r²SCAN+rVV10 predicts that the antipolar Pbca phase of HfO<sub>2</sub> with La and P substituted on 9.38% and 9.38% of the cation sites, respectively (0 GPa, Hf<sub>26</sub>La<sub>3</sub>P<sub>3</sub>O<sub>64</sub> quasirandom supercell, single configuration) has a crystal volume per cation-sublattice site of 33.85 Å^3.
one-shot HSE06 on r²SCAN+rVV10 orbitals and geometries gives a free-standing (001) film of 12 cation layers cut from polar orthorhombic (Pca21) ZrO2 (polar axis c, 1×2 cell, with 1 × (O²⁻ added on the positive face and O²⁻ taken off on the negative face) per 53 Å² cell) (remark: not checked against measurements; rough, as the bare film leaves this phase) an energy change ΔE on adding charges to the faces of the bare film, per pair (negative if exothermic) of 2.482 eV.
hybrid DFT (HSE06) predicts that interstitial Ga in zinc-blende GaP (F-43m) (net spin 1 μB at charge 0 and 0 μB at charge -1) (remark: one charge is never the lowest (negative U); such values missed their lab check) has a relaxation energy in charge state 0, from the equilibrium geometry of charge state -1 of 0.20 eV, a mean number of phonons emitted (Huang–Rhys factor) on relaxing in charge state 0 from the charge -1 geometry of 14, a 1D effective phonon energy ħΩ, charge 0, 0/-1 CCD of 13 meV, a relaxation energy in charge state -1, from the equilibrium geometry of charge state 0 of 0.31 eV, a mean number of phonons emitted (Huang–Rhys factor) on relaxing in charge state -1 from the charge 0 geometry of 18 and a 1D effective phonon energy ħΩ, charge -1, 0/-1 CCD of 16 meV.
DFT-PBEsol gives polar orthorhombic (Pca21) ZrO2 with La on 6.25% of the cation sites and Mo on 3.12% of the cation sites (stress-free, one quasi-random Zr29La2MoO64 cell, uniform polarization reversal with oxygen crossing the cation planes, through Pbcm) (remark: the same calculation in r2SCAN+rVV10 missed its lab check; real films switch at far lower fields) an ideal coercive field from the steepest point of the switching energy profile, forward of 14.3 MV/cm and an intrinsic coercive field from the maximum slope of the switching path, backward of 14.4 MV/cm.
rev-vdW-DF2 with HSE06 band edges predicts that a Pb substitutional on La in C-type lanthanum oxide (at the 8a Wyckoff position, CN = 6 (O), d<sub>avg</sub> = 2.45 Å, Δμ<sub>i</sub> = 0 for all exchanged species, referenced to the pure elements) (remark: not checked against measurements) has an energy of defect formation with the Fermi level at the gap centre of 6.06 eV and a lowest-formation-energy charge state at midgap of -1 e.
HSE06 ΔSCF on r²SCAN+rVV10 geometries predicts that a surface N atom (bonded to 3 Al, and to C of the adsorbate; level with the adsorbate-free surface's top heavy atom) beside intact adsorbed Ru(EtCp)2 on pristine AlN(10-10) (adsorbed at an areal density of 0.59/nm²) (remark: its lab check passed, but had no case like this; partly dissociated, with a bond stretched by over 18%) has a N 1s core ionization energy (relative to the vacuum level of the surface with no adsorbate, calibrated using one experimental peak) of 401.91 eV and a ΔE<sub>B</sub>(N 1s) relative to the substrate line of 0.79 eV.
LAK on r²SCAN geometries predicts that an O atom (bonded to 1 In and 4 Zn; 3.63 Å from the defect) at an O vacancy holding one H (charge +1; as H on metal; the missing O was bonded to 2 In and 2 Zn; nearest metals Zn at 1.9 Å, In at 2.2 Å, In at 2.4 Å, Zn at 2.7 Å and Zn at 3.6 Å) in a-InZnO (In:Zn = 1:5) (remark: such values missed their lab check; a learned potential made the glass; the sign means little, as η is near 1) has an oxygen-17 quadrupolar coupling C_Q of 2.66 MHz.
DFT (r2SCAN) predicts that a Hf atom (bonded to 1 H at 1.86 Å and 6 O at 2.06 to 2.56 Å; bonded to the added H; 4.8 Å into the amorphous HfO2 from the electrode's outer plane) at interstitial H (4.0 Å into the amorphous HfO2 from the electrode's outer plane) in a stack of amorphous HfO2 and amorphous SiO2 between TiN(001) electrodes with 1.7 more O per nm² (remark: one small model of the interface; the stack has a lower, rebuilt form; includes a wider rearrangement of the stack) has a ground-state atoms-in-molecules (AIM) charge on Hf of 2.64 e.
DFT-PBEsol predicts that the band of the Si-O stretch of O bonded to Hf and Si (mixed with the bend of OH bonded to Hf and Si; one mode per cell) at the reacting site after the step O-HfCl3* + Me2NNH2 → O-HfCl2(NHNMe2)* + HCl (earlier: HfCl4 binds at O-H and loses Cl as HCl) on α-cristobalite SiO<sub>2</sub>(101) slab bearing 4.9 single silanols (≡Si-OH) per square nanometer of surface (1.6 nm² supercell) (remark: such values missed their lab check in r2SCAN+rVV10; the product may have lower forms) has a wave number (harmonic) of 1031 1/cm.
RPBE-D3//r²SCAN+rVV10 gives OH on clean amorphous HfO<sub>2</sub> (adsorbed as the whole molecule, 0.84 per square nanometre) (remark: not checked against measurements; one small patch, and a learned potential made the glass) an electronic adsorption energy ΔE<sub>ads</sub>, exothermic negative of -1.83 eV.
ωB97M-V/C-PCM//B3LYP-D4 gives Ge–Ge bond scission in GeH(OH)<sub>2</sub>-GeH<sub>3</sub> (Ge cluster model) by aqueous OH⁻ in the presence of N(CH<sub>3</sub>)<sub>4</sub>⁺ (extra explicit H2O: 3, etchant: 1 mol/L, preassociated, mechanism: associative) (remark: this method missed its lab check) a complexation free energy at 25 °C (reactant complex minus separated reactants) of 1.8 kJ/mol, a first transition-state Gibbs energy referenced to infinitely separated reactants (germanium–oxygen bond formation and 2 hydrogen transfers, 25 °C) of 24.9 kJ/mol, a free energy of intermediate 1 (adduct) at 25 °C with respect to the separated reactants of 7.7 kJ/mol, a G(TS2) − G(separated reactants) for the Ge–Ge bond-breaking step at 25 °C of 39.6 kJ/mol, a Gibbs energy of the 2nd intermediate with respect to the infinitely separated reactants at 25 °C (bond ruptured, new group attached to the centre) of 28.6 kJ/mol and a Gibbs energy ΔG of transition state 3 (hydrogen transfer step) with respect to infinitely separated reactants at 25 °C of 47.6 kJ/mol.
r²SCAN on HSE06 geometries gives N on O's site next to N on O's site in MgO (Fm-3m) (charge -1, spin 1/2, about D2h symmetry, nucleus: O with 6 Mg at 2.10 to 2.13 Å, 3.01 Å from the atom with the most spin, mean of 2 alike) an electric quadrupole interaction constant eQV_zz/h of O-17 of -0.24 MHz and a Voronoi spin population of the atom of 0.021 electrons.